Computed values

- (21-30) ruthenium grain boundary with oxygen atoms occupying interstices 1 and 2: LDA (SIESTA, unrelaxed, minimal basis) specific GB resistivity γ 0.4776 fΩ m²
- single C hop via Si⁰-Si²⁺-O (Si(001)/SiO₂ interface, model A, entry #38, r(Si-Si) = 2.34 Å, θ(Si-O-Si) = 143°): HSE06 (CP2K, on a learned potential's structure) defect formation energy relative to the atom in c-Si 0.806 eV, reaction energy ΔE for the diffusion step 4.19 eV
- O/W(110) after exposure to 1000 L of O₂ at 250 K: the mean of r²SCAN and BEEF-vdW chemisorption energy of the last oxygen atoms added -3.38 eV, mean ΔE_ads per adsorbed O atom -3.85 eV
- C hopping along O-Si⁴⁺-S(for O) at a thick Si(001)/SiO2 interface, model A (around 18: Si-O-Si 136° and 129°) at +6.0% strain: PET-MAD (a learned potential) defect formation energy relative to the atom in c-Si 4.25 eV, migration energy 1.41 eV